Simulation summary

crystal  system  functional  remark  nuclear quadrupole coupling constant C_Q of ¹⁷O [MHz]
amorphous InGaZnO4 (cooled at 270 K/ps)  O atom (bonded to 1 Ga and 3 Zn at 1.94 to 2.11 Å), defect-free, quenched sample 7  LAK on r2SCAN geometries  such values missed their lab check; a learned potential made the glass  -2.33